Simulation summary

Within HISS, near-interfacial V_O in an amorphous Al₂O₃/InGaZn₄O₇ bilayer, both layers amorphous (depth in a-Al₂O₃ = 0.2 Å, relative to interface 1) (remark: one site in one model; a nearby site is lower; a lower state of another sort isn't counted; a lower structure may be missing; the same calculation in HSE06 missed its lab check) is found to have a thermodynamic charge-state transition energy (+2/0) measured from the valence band top of amorphous InGaZn₄O₇ of 3.15 eV.

Within r²SCAN-D4//ωB97X-D3(BJ), the gas-phase dissociation GaMe2(NEt2) → GaMe(NEt2) + CH3 (remark: not checked against measurements) is found to have a bond dissociation energy at 0 K of 3.01 eV.

Within ωB97M-V//ωB97X-D3(BJ), formation of the ion–neutral complex NO₃⁺ from HNO₃ by electron impact in the gas phase (other products: H + 2e⁻) (parent molecule: nitric acid) is found to have a thermochemical threshold at 0 K of 15.93 eV.

Within PBEsol on r²SCAN+rVV10 geometries, Y in place of Hf paired with a vacancy of O at the 180° domain wall on (010) in polar orthorhombic (Pca21) Hf0.5Zr0.5O2 (with the tetragonal pattern kept and the polar layers in register, cations ordered in planes that alternate along c, charge +1, defect at (0, 0, 0) and (-0.25, -0.25, 0.25) of the non-polar parent's cell, 3-fold O site, one defect per 53 Å² of wall, wall moving with oxygen staying in its cation tetrahedron) (remark: not checked against measurements; the wall slides freely from some places; only estimated from the clean wall's barrier; uncorrected for its images' field, which can attract the wall) is found to have an overall energy barrier for the domain wall to pass the defect, easier direction of 1.254 eV and an overall activation energy for the domain wall to cross the defect, harder direction of 1.316 eV.

Within ωB97M(2)//PBE0-D3(BJ), the gas-phase reaction Ti(C5Me5)(OMe)3 + HF → TiF(OMe)3 + C5Me5H (remark: not checked against measurements) is found to have a reaction enthalpy at 298 K of -25.3 kJ mol⁻¹.

Within r2SCAN, the Hᵢ-Va_Ge complex in germanium (Ge) (at the measured lattice, charge -3, C3v symmetry, local vibrational mode: the 2nd highest of 2, a bend or wag of H across its bond to Ge, 2-fold degenerate) (remark: the cell may be too small; less sure, as it changed much in a smaller cell) is found to have a fraction of the mode's kinetic energy localized on the defect's H atom of 0.94 and a squared amplitude of the normalized mass-weighted eigenvector on a Ge atom 1.54 Å from the defect H of 0.02.

An O atom (neighbours Ga at 1.80 Å (which has 4 O), Zn at 1.91 Å (4 O), Zn at 2.00 Å (4 O); 2.57 Å from the defect) at interstitial H (charge 0; as H on metal; nearest metals Zn at 1.7 Å, Zn at 1.7 Å, Ga at 2.5 Å, Zn at 2.9 Å and In at 3.4 Å) in amorphous mixed oxide of indium, gallium and zinc in the atomic proportions 1:3:6 was studied in HSE06 on r²SCAN geometries (remark: a learned potential made the glass; the structure isn't a minimum in HSE06; this form is never the stable one in HSE06), where its s-channel spin population in the atom's projector augmented-wave sphere equals 0.002 electrons and its p-electron spin moment of the atom within its PAW sphere equals 0.078 electrons.

Within r²SCAN+rVV10, a freestanding (110)-oriented Hf₀.₅Zr₀.₅O₂ thin film 8 cation layers thick, cut from the ferroelectric orthorhombic Pca2_1 phase (c-axis polarization, alternating hafnium and zirconium planes, HCl uptake of 3 per 37 Å² per side) (remark: not checked against measurements; sensitive to the arrangement of H; the k-mesh can miss a band edge) is found to have an average bulk-based EA of the two surfaces of 4.09 eV.

Within transition-state theory on rev-vdW-DF2//r²SCAN+rVV10, the reaction O-GaEt2* + H2O → O-GaEt(OH)* + C2H6 (co-reactant's ligand exchange; following O-H* + GaEt3 → O-GaEt2* + C2H6; the grafted Ga is bonded to two O of the surface) on amorphous InGaZnO4 with 6.9 OH per nm² (1.16 nm² cell) (remark: r2SCAN+rVV10 missed its lab check on barriers; a lower path may exist; one patch of a glass that a learned potential made) is found to have a log₁₀ of the rate of crossing the barrier from the gas, per free site, in s⁻¹, at p = 1 Torr and T = 100 °C of -4.5, a log₁₀ of the rate of crossing the barrier from the gas, per free site, in s⁻¹, at p = 1 Torr and T = 200 °C of -3.2, a log₁₀ of the rate of crossing the barrier from the gas, per free site, in s⁻¹, at p = 1 Torr and T = 300 °C of -2.4 and a log₁₀ of the rate of crossing the barrier from the gas, per free site, in s⁻¹, at p = 1 Torr and T = 400 °C of -1.8.

the gas-phase ligand exchange Rh(CH2CHCH2)(CO)2 + Si2H6 → RhH(CO)2 + CH2CHCH2SiH2SiH3 was studied in ωB97X-D3(BJ), where its ΔSTS (298 K, 1 bar, singlet, step 1 of 2, vs. separated reactants) equals -173.3 J/(mol K) and its zero-point energy contribution to the transition-state enthalpy relative to the separated reactants (singlet pathway, step 1 of 2) equals 6.3 kJ mol⁻¹.

The etch step XeF2(g) → F (on 3 Nb) + XeF (on 3 Nb) (XeF2 breaking its Xe-F bond) on clean Nb(110) (periodic surface cell, 1.23 nm² in area) was studied in r²SCAN+rVV10, where its ΔE_ZPE for the reaction, from isolated reactants to product equals -0.01 eV.

Within r²SCAN+rVV10, B4 GaN with 2.08% cation deficiency and 2.08% nitrogen deficiency in the form of charge-compensating vacancies (σ = 0, Ga₄₇N₄₇ supercell) (remark: this method missed its lab check) is found to have a high-frequency dielectric constant perpendicular to the c axis of 5.67 and a high-frequency dielectric constant parallel to the c axis of 5.69.

H₂O(ads) on Mo(111) was studied in r²SCAN+rVV10//rev-vdW-DF2 (remark: the same calculation in rev-vdW-DF2 missed its lab check), where its E_ads (negative if bound) equals -0.89 eV.

a TiN(111)/a-HfO₂/TiN(111) sandwich structure with 5.2 additional oxygen atoms per square nanometre was studied in PBEsol (remark: one small model of the interface), where its excess Bader electrons on the electrode per unit interface area equals -9.81 per nm².

Within ωB97M-V//ωB97X-D3(BJ), gaseous Ta(NtBu)⁺ (singlet, cation of: (tert-butylimido)tantalum) (remark: a ground state's spin is unsure; spin-contaminated) is found to have an Eel(S = 1) − Eel(S = 0) of 0.16 eV.

Within r²SCAN+rVV10, monoclinic (P21/c) Hf0.5Zr0.5O2 with Sc on 12.5% of the cation sites and Nb on 12.5% of the cation sites (stress-free, one quasi-random Hf12Zr12Sc4Nb4O64 cell) is found to have an effective coordination number (ECN) of Sc of 6.4, an average length of bonds to Sc of 2.140 Å, an effective coordination number (ECN) of Hf of 6.7, an average length of bonds to Hf of 2.125 Å, an effective coordination number (ECN) of Zr of 6.7 and an average length of bonds to Zr of 2.134 Å.

The point defect Bᵢ in monoclinic hafnium oxide (P2₁/c) (M_tot = 1 μ_B at q = -2, M_tot = 0 μ_B at q = -3, metastable state at q = -3) was studied in r2SCAN (remark: one charge is never the lowest (negative U); the host also self-traps holes; such values missed their lab check), where its PL band width W(0 K) for hole capture by the -3 state equals 0.48 eV.

a SrRuO₃/t-PbTiO₃ (P4mm)/SrRuO₃ (001) junction with SrO-terminated electrodes at zero bias (short circuit) (17 cation-containing layers, TiO₂ facing the electrodes, film at -3% equibiaxial strain, cubic SrRuO₃ perovskite strained into registry with it, atomically abrupt, monodomain) was studied in spin-polarized r²SCAN+rVV10 on geometries relaxed without spin (remark: the same calculation in HSE06 missed its lab check; sensitive to spin; carriers spilled into the film in r2SCAN+rVV10, so barriers and fields reflect a pinned band edge, not the interface), where its electron SBH at the interface on the tail side of the polarization vector equals 1.89 eV, its φBn at the interface where P points from the film into the electrode equals -0.50 eV, its hole Schottky barrier height with polarization pointing away from the interface equals 0.13 eV and its hole Schottky barrier height with polarization pointing toward the interface equals 2.53 eV.

Within r2SCAN, interstitial N next to interstitial N in diamond cubic Si (Fd-3m) (charge 0) (remark: such values missed their lab check; one k-point can split like atoms by about 0.3 eV; the frozen core may make Si's shifts 10 to 20% too large) is found to have an initial-state Si 2p BE shift vs. the perfect crystal (avg. of 2 atoms, 1.2 Å from defect center) of 0.46 eV, an initial-state Si 2p BE shift vs. the perfect crystal (avg. of 2 atoms, 3.0 Å from defect center) of 0.31 eV, an initial-state Si 2p BE shift vs. the perfect crystal (avg. of 4 atoms, 3.1 Å from defect center) of -0.24 eV, a Si 2p XPS binding energy shift from the pristine host (initial-state approximation, one atom 4.1 Å away from the defect center) of -0.18 eV, an initial-state Si 2p BE shift vs. the perfect crystal (avg. of 3 atoms, 4.2 Å from defect center) of -0.19 eV and an initial-state Si 2p BE shift vs. the perfect crystal (avg. of 2 atoms, 4.7 Å from defect center) of 0.14 eV.

Within r²SCAN+rVV10, a 2-atom Pd cluster on graphene (lowest form found, unreacted with the surface) (remark: this method missed its lab check; this method wrongly makes the bulk metal magnetic) is found to have an E_f/atom, referenced to the bulk metal of 2.62 eV.

Within r2SCAN, an O atom (neighbours Zn at 1.93 Å (which has 4 O), Zn at 1.96 Å (4 O), Zn at 1.98 Å (4 O), Zn at 2.07 Å (4 O); 2.62 Å from the defect) at interstitial H (charge 0; as H on metal; nearest metals Zn at 1.7 Å, Zn at 1.8 Å, Zn at 2.1 Å, Zn at 3.0 Å and Zn at 3.1 Å) in In-Zn-O in the amorphous phase (In:Zn at. ratio 1:5) (remark: a learned potential made the glass; the structure isn't a minimum in HSE06; this form is never the stable one in HSE06) is found to have a s-channel spin population in the atom's projector augmented-wave sphere of 0.002 electrons and a p-electron spin moment of the atom within its PAW sphere of 0.088 electrons.

Within harmonic transition-state theory on r²SCAN+rVV10//rev-vdW-DF2, cyclo[CH₂CHCHCHCHCH](ad) → C₆H₆(ad) + H(ad) on ruthenium (101̄5) (remark: the same calculation in rev-vdW-DF2 missed its lab check on barriers) is found to have a log10 of the forward rate constant in s⁻¹ at 200 °C of 10.3, a log10 of the forward rate constant in s⁻¹ at 300 °C of 10.7, a log10 of the forward rate constant in s⁻¹ at 400 °C of 11.0 and a base-10 logarithm of the per-site reverse rate constant in s⁻¹ at 300 °C and unit coverages of 4.0.

Within r²SCAN+rVV10, a short-circuited metal-insulator-metal stack of hexagonal wurtzite AlN(0001) with IrO₂-terminated SrIrO₃(001) on both sides (8 cation planes thick, cubic perovskite SrIrO3 strained to fit the film, single domain) (remark: not checked against measurements) is found to have a minimum principal strain of the electrode matched to the film (tensile positive) of -4.1 % and a highest eigenvalue of the in-plane strain tensor of the electrode matched to the film (tension positive) of -0.3 %.

Ba3Pb5 (Cmcm) (r2SCAN structure, axes b < a < c) was studied in HSE06 + Boltzmann transport with a constant mean free path (remark: not checked against measurements), where its transverse orbital magnetoresistance Δρ/ρ at Bλ = 100 T nm (averaged over three axes) equals 3.0 %, its transverse orbital magnetoresistance Δρ/ρ at Bλ = 1000 T nm (averaged over three axes) equals 82 %, its longitudinal Lorentz-force magnetoresistance Δρ/ρ0 (three-axis mean, B × mean free path = 100 T nm) equals 2.0 % and its longitudinal Lorentz-force magnetoresistance Δρ/ρ0 (three-axis mean, B × mean free path = 1000 T nm) equals 33 %.